MACE-MPA-0 (machine-learned potential) gives As substituting for C (As(C)) (site 2 of 2) in 4H-carborundum (sublattice concentration 1/36) a substitution energy of 3.10 eV.

MACE-MPA-0 (machine-learned potential) gives Ga substituting for Si (Ga(Si)) (site 1 of 2) in ordered MoCoGe0.25Si0.75 (space group C2, #5) (sublattice concentration 1/9) a substitution energy of 0.88 eV.

r²SCAN+rVV10 gives Mg substituting for Al (Mg(Al)) in L21 AlRu2Nb (sublattice concentration 1/8) a substitution energy of 1.72 eV.

PET-OMat-S (machine-learned potential) predicts that Ru substituting for Ti (Ru(Ti)) in GaTi2C MAX phase (sublattice concentration 1/16) has a substitution energy of 1.32 eV.

MACE-MPA-0+D3(BJ) (machine-learned potential) gives Br substituting for Te (Br(Te)) (site 1 of 4) in ordered InTe0.5Se0.375S0.125 (space group P3m1, #156) (sublattice concentration 1/12) a substitution energy of -0.95 eV.

HSE06 predicts that Ti substituting for Hf (Ti(Hf)) in ZnHf2 (space group I4/mmm, #139) (sublattice concentration 1/18) has a substitution energy of 0.21 eV.

AM05 predicts that Cd substituting for In (Cd(In)) (site 2 of 2) in InTlBr3 (space group R3, #146) (sublattice concentration 1/6) (remark: doubtful: it includes the strain energy of another functional's geometry) has a substitution energy of 0.36 eV.

SCAN+rVV10 gives Sc substituting for Ge in GeSe2 (space group I-42d) (1 in 10) (remark: doubtful: it includes the strain energy of another functional's geometry) a substitution energy of -1.86 eV.

mBEEF predicts that Pb substituting for Sb in Hf4SbAs2P (space group P-6m2) (1 in 4) (remark: doubtful) has a substitution energy of 1.16 eV.

vdW-DF-C09 predicts that Bi substituting for S (Bi(S)) (site 2 of 2) in TaHf2S4Se2 (space group P-3m1, #164) (sublattice concentration 1/16) (remark: doubtful: it includes the strain energy of another functional's geometry) has a substitution energy of 3.62 eV.

MACE-MPA-0 (machine-learned potential) gives As substituting for Se (As(Se)) in a sheet of Bi2S2Se (sublattice concentration 1/7) a substitution energy of 1.26 eV.

HSE06 predicts that Cu substituting for Ti (Cu(Ti)) in TiS (titanium monosulphide) (space group P-6m2, #187) (sublattice concentration 1/18) (remark: doubtful: it includes the strain energy of another functional's geometry) has a substitution energy of 3.81 eV.